First-principles data

Formula & Space group & Case & Method & Calculated band gap [eV] \\
\hline
Li$_{2}$TiO$_{2}$ & P6$_{3}$/mmc, no. 194 & start: r²SCAN & GW (G₀W₀@r2SCAN) & 1.6 \\